Calculated properties

Crystal; Case; Functional; Remark; Ta-N distance at the transition state (a bond that the reaction breaks) [Å]; Lower bound on the transition state's imaginary frequency [cm-1]
bare TiN(100) surface; reaction Ta(NMe2)5 → Ta(NMe2)4* + NMe2* (dissociative adsorption), 1.16 nm² supercell; r2SCAN+rVV10; "crowded by its periodic images; its electronic state is in doubt"; 2.62; 45